{"compound": "H2 Ir2 Th1 (21-31)", "space_group": "P6/mmm", "method": "r2SCAN+rVV10", "surface energy [J/m2]": 1.84}
{"compound": "S2 Sc1 Tl1 (11-20)", "space_group": "P6_3/mmc", "system": "against: TiO2", "method": "r2SCAN+rVV10", "semilocal ionisation energy [eV]": 4.27, "semilocal electron affinity [eV]": 3.12}
{"compound": "Mg5 Ni2 Si4", "space_group": "C2/m", "method": "r2SCAN", "net moment [μB/atom]": 0.00}
{"compound": "TiN: the TiN(001) surface with 1 N, 1 Si and 1 Ti added, structure 87b482", "method": "Our DFT code (PBEsol)", "energy from the start [eV]": 0.70}
{"compound": "SnSe, doped with 10^20.37 cm⁻³ Na, grown at 670 °C with anion share 1", "method": "Our DFT code (r2SCAN)", "log10 of the holes per cm³": 20.49, "acceptor level [eV]": 0.00104, "log10 of the compensating charge per cm³": 16.5, "supersaturation [eV]": -0.110}
{"compound": "CuI with Na impurities at 10^19.25 cm⁻³, grown at 250 °C under conditions corresponding to 0.6 on a scale from anion-poor (0) to anion-rich (1)", "method": "VASP (PBEsol with hybrid band edges)", "log10 of the holes per cm³": 18.59, "acceptor level [eV]": 0.150, "log10 of the compensating charge per cm³": 17.28, "log10 of the solubility per cm³": 16.31, "supersaturation [eV]": 0.305}
{"compound": "UV2O8", "space_group": "C2/m", "method": "HSE06", "calculated least direct gap [eV]": 3.47}
{"compound": "F6 K1 Na1 Si1", "space_group": "F-43m", "method": "r2SCAN", "density [g/cm³]": 2.73, "energy above competing phases [meV/atom]": 15, "cohesive energy [eV/atom]": 4.69}